crystal  space group  case  theory  remark  result
β-ZrF4(-111)  -  reaction Zr* + F* + HCl(g) → ZrCl* + HF(g) at a top Zr atom (originally bonded to 6 F), 1.80 nm² cell  rev-vdW-DF2//r2SCAN+rVV10  not checked against measurements  ligand uptake energy (negative = exothermic) 0.29 eV
gas-phase reaction La(OiPr)3 + H2O → La(OH)(OiPr)2 + iPrOH  -  -  ωB97M-V//PBE0-D3(BJ)  not checked against measurements  heat of reaction at 298 K (ΔH, negative if exothermic) 6.4 kJ/mol; ΔG$_r$ at 298 K and 1 bar -4 kJ/mol; ΔG$_r$ at 500 K and 1 bar -13 kJ/mol; ΔG$_r$ at 700 K and 1 bar -23 kJ/mol
Zn(Me-amd)(C2H5) adsorbed on Ni(111)  -  Me-amd: N,N'-dimethylacetamidinate  detailed balance with unit sticking on r2SCAN+rVV10//rev-vdW-DF2  the same calculation in rev-vdW-DF2 missed its lab check on binding energies; some starts fell apart, so it may be short-lived  log10 of the rate constant for desorption in s⁻¹ at 200 °C -9.6; log10 of the rate constant for desorption in s⁻¹ at 300 °C -4.3; log10 of the rate constant for desorption in s⁻¹ at 400 °C -0.6
gas-phase reaction of Ru(C$_6$H$_6$) with CH$_3$CH$_2$I giving the oxidative-addition product Ru(C$_2$H$_5$)(C$_6$H$_6$)I  -  -  ωB97X-D3(BJ)  -  separation in the product of the carbon and iodine atoms whose bond was cleaved 3.28 Å; Mayer's bond order for the ruptured carbon-iodine bond in the reaction product 0.00; new Ru–C bond length in the product 2.05 Å; MBO of the newly formed Ru–C bond in the product 0.90; new Ru–I bond length in the product 2.66 Å; MBO of the newly formed Ru–I bond in the product 0.85
CH$_3$O on Si-terminated t-MoSi$_2$(112)  -  1.24 nm² of surface per periodic cell  rev-vdW-DF2  -  φ (coverage 0.8 nm⁻²) 4.44 eV; Δq$_{Bader}$ per adsorbate (mean, negative for electron gain) at 0.8 nm⁻² -0.81 e; φ (coverage 2.4 nm⁻²) 4.31 eV; Δq$_{Bader}$ per adsorbate (mean, negative for electron gain) at 2.4 nm⁻² -0.81 e; φ (coverage 4.8 nm⁻²) 4.20 eV; Δq$_{Bader}$ per adsorbate (mean, negative for electron gain) at 4.8 nm⁻² -0.81 e
o-hafnium oxide  Pca2$_1$  V$_{\mathrm{Hf}}$–Ti$_{\mathrm{Hf}}$ complex, ground-state configuration in each charge state  hybrid DFT (HSE06)  not checked against measurements  ΔE^f (q = -2, E$_F$ = E$_v$, hydrostatic, ΔV/V$_0$ = -1.5%) 43 meV; ΔE^f (q = -2, E$_F$ = E$_v$, hydrostatic, ΔV/V$_0$ = +1.5%) -75 meV; formation enthalpy change of the defect in charge state -2 with -2% equibiaxial strain in the (001) plane, Fermi energy at the valence-band edge -346 meV; formation enthalpy change of the defect in charge state -2 with +2% equibiaxial strain in the (001) plane, Fermi energy at the valence-band edge 5 meV; strain-induced shift in formation energy for charge state q = -2 with E$_F$ at the valence band maximum, uniaxial stress along [100], ε = -1% -107 meV; strain-induced shift in formation energy for charge state q = -2 with E$_F$ at the valence band maximum, uniaxial stress along [100], ε = +1% 81 meV
gas-phase dissociative electron attachment e⁻ + MoCl3(PMe3)2 → MoCl2(PMe3)2 + Cl⁻  -  -  PBE0-D3(BJ)//ωB97X-D3(BJ)  not checked against measurements; a ground state's spin is unsure  thermochemical threshold at 0 K 0.13 eV
dissociative electron ionisation of an isolated SiHBr molecule giving neutral SiBr, H⁺ and 2 outgoing electrons  -  -  CCSD(T)//ωB97X-D3(BJ)  not checked against measurements  thermochemical threshold at 0 K 16.68 eV
amorphous In-Zn oxide (In:Zn = 1:3)  -  O atom (bonded to 2 In and 2 Zn; 3.41 Å from the defect) at an O vacancy (charge +2; the missing O was bonded to 3 In and 1 Zn; nearest metals In at 2.0 Å, In at 2.2 Å, In at 2.6 Å, Zn at 2.8 Å and Zn at 2.9 Å)  LAK on r2SCAN geometries  such values missed their lab check; a learned potential made the glass; includes a lasting rearrangement of the glass  C_Q(¹⁷O) 3.31 MHz
an isolated pair of neutral Co and Ge atoms  -  lowest electronic state found, classical scattering by the repulsive part of the potential, by centre-of-mass energy  scalar-relativistic r2SCAN  not checked against measurements  elastic momentum-transfer cross section Q$_m$ at 100 eV 3.55 Å²; elastic momentum-transfer cross section Q$_m$ at 300 eV 2.25 Å²; elastic momentum-transfer cross section Q$_m$ at 1000 eV 1.19 Å²; elastic momentum-transfer cross section Q$_m$ at 3000 eV 0.604 Å²
hexagonal Pd$_2$Si (palladium silicide)  P-62m  N at a vacancy trap on the Pd sublattice, lowest-energy V_Pd site, N neighbors: 2 Si, incl. E$_f$(V_Pd), μ_N from N$_2$(g), μ_Pd from pure Pd  PBEsol on rescaled r2SCAN geometries  not checked against measurements  solution energy without ZPE correction 3.20 eV; zero-point-corrected dissolution energy (zero-point term from r²SCAN) 3.21 eV
Y-doped polar orthorhombic (Pca2_1) Hf$_{0.5}$Zr$_{0.5}$O$_2$ with Y on 6.25% of cation sites, compensating vacancies on 1.56% and uncompensated vacancies on 3.12% of the O sites  -  fully relaxed, one Hf$_{15}$Zr$_{15}$Y$_2$O$_{61}$ SQS, uniform shift-across (SA) switching path through Pbcm, O passing through the cation planes  HSE06 on r2SCAN+rVV10 geometries  not checked against measurements  ferroelectric switching barrier 179.2 meV per formula unit
transfer of PF$_3$ from adsorbed Co(PF$_3$) to the Co/Si-terminated CoSi(100) surface, leaving Co*  -  -  r2SCAN+rVV10//rev-vdW-DF2  the same calculation in rev-vdW-DF2 missed its lab check; the energy of spin polarization is rev-vdW-DF2's; may be too high, as its change with spin is borrowed; the slab's lower magnetic state isn't used  activation energy from the adsorbed reactant 0.66 eV
rupture of the Ge–H bond in Ge(GeH$_3$)$_3$-H (a cluster representing germanium) on reaction with OH⁻ in aqueous medium  -  3 additional explicit water molecules, 1 M etchant, direct pathway without adduct formation  ωB97M-V/C-PCM//B3LYP-D4  this method missed its lab check; rough, as its top isn't a saddle; ωB97M-V's barriers for Ge and SiGe are far above those from measured etch rates  free energy of activation ΔG$_{act}$ (25 °C, max. rise from reactants or any prior minimum) 136.8 kJ/mol; common logarithm of the transition-state theory (TST) rate per bond per second in 1 molar etchant at 25 °C -11.2
O + Pd system (two neutral atoms in free space)  -  lowest state found, E(AB) − E(A) − E(B)  scalar-relativistic Hartree-Fock  not checked against measurements  energy relative to the separated atoms at R = 0.5 Å 741.4 eV; energy relative to the separated atoms at R = 0.6 Å 399.1 eV; energy relative to the separated atoms at R = 0.7 Å 219.9 eV; energy relative to the separated atoms at R = 0.8 Å 126.5 eV; energy relative to the separated atoms at R = 0.9 Å 75.52 eV; energy relative to the separated atoms at R = 1 Å 45.58 eV
interstitial H in amorphous In-Ga-Zn oxide (In:Ga:Zn = 4:2:3)  -  mean over sites, Fermi level at the conduction band minimum, against ½H2  HISS  a learned potential made the glass; not checked against measurements  E$_f$ (q = +1) -0.48 eV; DFE in charge state -1 (hydride only in charge state -1) 0.85 eV